{"compound": "beta-silicon carbide", "system": "point defect Pᵢ, net charge +5 e", "method": "PBEsol (partly with r2SCAN force constants) + T-matrix", "remark": "not checked against measurements; the defect's scattering is probably a little low; a charged defect's resonance can depend on the cell's size", "lowest resonant phonon-scattering frequency, sharp or broad, from the scattering phase shifts [THz]": 4.5}